First-principles data

Cu substituting for Al at the metastable form of the coincidence interface of Al-terminated θ-CuAl2(001) with Ta-terminated WC-type TaN(0001), substituting on the most open Al site, one antisite atom per 1.08 nm², matched at 3:15 surface cells, rotated by 15°, TaN strained by 0.1% and -3.7%
functional: r2SCAN
remark: not checked against measurements; an idealized interface, with no sites tried inside the TaN; the clean interface may be only metastable
E_seg relative to a substitutional site in bulk CuAl₂ (negative if bound): -0.03 eV